hexagonal BaAgP(0001) on a hexagonal MoTe2(0001) substrate by r2SCAN+rVV10 → work of separation 0.465 J/m², shortest distance across 3.47 Å, interface dipole -2.43 eV
Ta5Ga2Si [No. 140] by DFT (r2SCAN) → formation energy -0.4 eV per atom
Pm-3m NiAl(110) on P63/mmc K3P(10-10) by r2SCAN+rVV10 (remark: this method failed a lab check: work of separation) → work of separation 0.603 J/m²
P4/mbm V3B2(100) on C2/c SrGa4O7(100) by r2SCAN+rVV10 → shortest distance across 1.87 Å, interface dipole -1.53 eV
P63/mmc Mg(0001) on I4/mmm La2BiO2(103) by r2SCAN+rVV10 → work of separation 0.923 J/m², shortest distance across 2.02 Å, contact potential 0.391 eV
tetragonal InGaP2(100) [zincblende (110)] on an orthorhombic CaCl2(110) substrate by r2SCAN+rVV10 → work of separation 0.454 J/m², shortest distance across 2.43 Å, interface dipole -0.202 eV
Fm-3m KCl(100) on I4/mmm Ca4P2O(001) by r2SCAN+rVV10 with HSE06 band edges → valence offset (film less substrate) -4.20 eV, conduction offset (film less substrate) 0.358 eV
Fm-3m TiN(100) on Ibam Na3AgO2(110) by r2SCAN+rVV10 with HSE06 band edges (remark: this method failed a lab check: a barrier's change between two metals on one substrate) → electron barrier 0.248 eV, hole barrier 2.05 eV
amorphous Al0.8Tb0.2O0.91N0.39 on 4H-SiC by r2SCAN with hybrid band edges (remark: a learned potential made the glass; this method failed a lab check: barrier for electrons; 4f levels left out) → electron barrier 0.691 eV
C2/c Bi2Ti4O11(100) on P4/nmm CaHBr(001) by r2SCAN+rVV10 with HSE06 band edges → valence offset (film less substrate) 0.660 eV, conduction offset (film less substrate) -0.937 eV
ZrSi2-type HfGe2(010) on a tetragonal WO3(001) substrate by r2SCAN+rVV10 (remark: this method failed a lab check: work of separation) → work of separation 1.78 J/m²
trigonal SnSe2(0001) on a cubic Ge(111) substrate by r2SCAN+rVV10 → work of separation 1.25 J/m², shortest distance across 2.38 Å, interface dipole 1.11 eV
P63/mmc Zr(10-11) on C2/m Ga4GeO8(20-1), fit 2 by r2SCAN+rVV10 with HSE06 band edges (remark: this method failed a lab check: a barrier's change between two metals on one substrate) → electron barrier 0.520 eV, hole barrier 3.73 eV
Ag(111) on AlF3(11−20) (rhombohedral trifluoride structure) by r2SCAN+rVV10 (remark: this method failed a lab check: a work of adhesion's change between two substrates) → work of separation 0.270 J/m², work of adhesion (at most twice the metal's surface energy) 0.270 J/m², contact angle 141 degrees
hexagonal CdS(11-20)/orthorhombic Al2TiO5(011) heterostructure by r2SCAN+rVV10 with HSE06 band edges → valence offset (film less substrate) 1.91 eV, conduction offset (film less substrate) -0.618 eV
tetragonal Ba3In2O6(001) on a tetragonal BaTe3(001) substrate by r2SCAN+rVV10 → work of separation 0.366 J/m², shortest distance across 2.28 Å, interface dipole -1.52 eV